Calculated properties

compound & case & functional & remark & energy of segregation from the middle of the film (negative if exothermic) [eV per Gd] \\
\hline
freestanding (101)-oriented tetragonal ZrO$_2$ (P42/nmc) thin film with a thickness of 6 cation layers & indexed using lattice constants 3.6 × 3.6 × 5.2 Å, uncoated, 1 V_O and 2 Zr-site Gd per lateral cell of 45 Å², dopants confined to the outermost cation plane & r2SCAN+rVV10 & this method missed its lab check; the doped film is only metastable with the dopants in the middle & -0.582 \\
a free-standing (101) film of 6 cation layers cut from tetragonal (P42/nmc) Hf0.5Zr0.5O2 & indexed on a 3.6 × 3.6 × 5.2 Å cell, Hf and Zr in alternate planes, bare, doped with 2 Gd for Hf and 1 O vacancy per 45 Å² cell, dopants in the second cation layer & r2SCAN on r2SCAN+rVV10 geometries & the same calculation in r2SCAN+rVV10 missed its lab check; the doped film is only metastable with the dopants in the middle & -0.511 \\
a free-standing (001) film of 6 cation layers cut from monoclinic (P21/c) HfO2 & 2×1 cell, bare, doped with 2 Gd for Hf and 1 O vacancy per 53 Å² cell, dopants in the second cation layer & r2SCAN on r2SCAN+rVV10 geometries & the same calculation in r2SCAN+rVV10 missed its lab check; includes a move of the O vacancy to the surface; the doped film is only metastable with the dopants in the middle & -0.420 \\